First-principles data

formula & space group & system & functional & remark & result \\
\hline
Al$_{4}$Ga$_{4}$N$_{7}$As & Pm & +1.6% strain along [100], no Poisson relaxation & PBE+D3(BJ) & - & density of states within about 0.4 eV of the Fermi energy 0.054 states/eV per atom \\
pyrite-type OsSe$_{2}$ & - & - & PBEsol & - & density of states within about 0.4 eV of the Fermi energy 0.082 states/eV per atom \\
V$_{2}$Nb$_{3}$TaC$_{6}$ & C2/m & ε_[010] = +0.8%, uniaxial & PBEsol & - & density of states within about 0.4 eV of the Fermi energy 0.426 states/eV per atom; energy relative to the unstrained structure 1.041 meV per atom; σ (uniaxial, tension positive) 4.052 GPa \\
Si$_{3}$C & P3m1 & (0001) biaxial strain, ε$_{∥}$ = +2.4%, ε$_{⊥}$ = 0 & r2SCAN & - & density of states within about 0.4 eV of the Fermi energy 0.127 states/eV per atom; mean in-plane normal stress in the tension-positive convention 5.832 GPa \\
SnSi$_{5}$C$_{4}$Ge$_{2}$ & P3m1 & ε_[1$\bar{1}$00] = +2.4%, uniaxial & LDA & - & density of states within about 0.4 eV of the Fermi energy 0.158 states/eV per atom \\
Nb$_{2}$RuCN$_{2}$ & C2/m & 8 GPa & SCAN & - & density of states within about 0.4 eV of the Fermi energy 0.394 states/eV per atom \\
W$_{3}$Ta$_{2}$Ge$_{5}$Si$_{5}$ & Cm & ε_[010] = -3.6%, uniaxial & LDA & - & density of states within about 0.4 eV of the Fermi energy 0.264 states/eV per atom \\
NbHf$_{3}$O$_{8}$ & Pm$\bar{3}$m & -3% (001) biaxial strain & PBEsol & doubtful: the average over energy may be far from the value at the Fermi level itself, and can even change the other way & density of states within about 0.4 eV of the Fermi energy 0.308 states/eV per atom \\
AsInP$_{2}$ & Cm & - & PBE & - & density of states within about 0.4 eV of the Fermi energy 0.108 states/eV per atom \\
L10 PdFe & P4/mmm & no spin & PBE & - & density of states within about 0.4 eV of the Fermi energy 2.166 states/eV per atom \\
Al$_{11}$Ta$_{2}$Ti$_{3}$ & P4mm & ε_[100] = +3.6%, uniaxial & PBE & - & density of states within about 0.4 eV of the Fermi energy 0.428 states/eV per atom \\
Sn$_{2}$Pb & P2 & - & PBEsol & doubtful & density of states within about 0.4 eV of the Fermi energy 0.475 states/eV per atom \\
HfWTi2O8 & Imm2 & - & r2SCAN & doubtful: the average over energy may be far from the value at the Fermi level itself, and can even change the other way & density of states within about 0.4 eV of the Fermi energy 0.281 states/eV per atom; spin polarization around the Fermi energy 74.37 % \\
Mo$_{2}$Ta$_{3}$Zr$_{3}$Si$_{4}$ & Amm2 & under +1.2% shear between [100] and [001] & r2SCAN & - & density of states within about 0.4 eV of the Fermi energy 0.602 states/eV per atom; energy relative to the unstrained structure 1.076 meV per atom; shearing stress (τ) 1.720 GPa \\
MoWTe$_{4}$ & P2$_{1}$/m & +3.6% strain along [100], no Poisson relaxation & PBE+D3(BJ) & doubtful: the average over energy may be far from the value at the Fermi level itself, and can even change the other way & density of states within about 0.4 eV of the Fermi energy 0.376 states/eV per atom \\
Al$_{4}$In$_{2}$NSb$_{5}$ & P3m1 & 6 GPa & LDA & - & density of states within about 0.4 eV of the Fermi energy 0.151 states/eV per atom \\
Co$_{6}$ZrGe$_{3}$Si$_{3}$ & P$\bar{6}$m2 & - & PW91 & - & density of states within about 0.4 eV of the Fermi energy 0.679 states/eV per atom \\
Nb$_{2}$RbO$_{6}$ & Fd$\bar{3}$m & - & PBE & - & density of states within about 0.4 eV of the Fermi energy 0.541 states/eV per atom \\
Ti$_{2}$Zr$_{3}$HfN$_{6}$ & Cm & +1% (001) biaxial strain & r2SCAN & - & density of states within about 0.4 eV of the Fermi energy 0.381 states/eV per atom; energy relative to the unstrained structure 3.594 meV per atom; mean in-plane normal stress in the tension-positive convention 5.039 GPa \\
CoNi$_{3}$Fe$_{3}$Mn & Pmm2 & 3 GPa & r2SCAN & - & density of states within about 0.4 eV of the Fermi energy 0.785 states/eV per atom; spin polarization around the Fermi energy -63.49 %; largest on-site spin moment 3.411 Bohr magnetons \\
Nb$_{2}$Se$_{5}$ & Pmmn & - & rev-vdW-DF2 & - & density of states within about 0.4 eV of the Fermi energy 0.333 states/eV per atom \\
V$_{3}$MoS$_{8}$ & C2/m & - & TPSS & - & density of states within about 0.4 eV of the Fermi energy 0.771 states/eV per atom \\
Al$_{5}$Cu$_{2}$Ag$_{5}$ & P3m1 & under +4.5% shear between [1$\bar{1}$00] and [11$\bar{2}$0] & LDA & - & density of states within about 0.4 eV of the Fermi energy 0.329 states/eV per atom \\
L12 PdFe$_{3}$ & - & non-spin-polarized & PBEsol & - & density of states within about 0.4 eV of the Fermi energy 1.862 states/eV per atom \\
AlBP2 & P-6m2 & - & PBE+D3(BJ) & - & density of states within about 0.4 eV of the Fermi energy 0.327 states/eV per atom \\
Sc$_{6}$YN$_{7}$ & R$\bar{3}$m & (0001) biaxial strain, ε$_{∥}$ = -1.5%, ε$_{⊥}$ = 0 & PBEsol & - & density of states within about 0.4 eV of the Fermi energy 0.046 states/eV per atom; energy relative to the unstrained structure 8.974 meV per atom; mean in-plane normal stress in the tension-positive convention -8.197 GPa \\
HfTi4Al2N7 & R3m & - & PBE & - & density of states within about 0.4 eV of the Fermi energy 0.306 states/eV per atom \\
Sc$_{7}$Cl$_{10}$ & C2/m & - & PBEsol & - & density of states within about 0.4 eV of the Fermi energy 0.571 states/eV per atom \\
Pb$_{4}$Sn$_{4}$C$_{5}$Ge$_{3}$ & P3m1 & - & rev-vdW-DF2 & - & density of states within about 0.4 eV of the Fermi energy 0.311 states/eV per atom \\
ZrMn4Al8 & I4/mmm & at 4 GPa & r2SCAN & - & density of states within about 0.4 eV of the Fermi energy 0.511 states/eV per atom \\
Co$_{6}$HfGe$_{4}$Si$_{2}$ & P$\bar{6}$m2 & -2% (11$\bar{2}$0) biaxial strain & r2SCAN & - & density of states within about 0.4 eV of the Fermi energy 0.529 states/eV per atom; energy relative to the unstrained structure 15.36 meV per atom; mean in-plane normal stress in the tension-positive convention -10.13 GPa \\
AlB$_{2}$N$_{3}$ & P$\bar{6}$m2 & - & revPBE+D3(BJ) & - & density of states within about 0.4 eV of the Fermi energy 0.082 states/eV per atom \\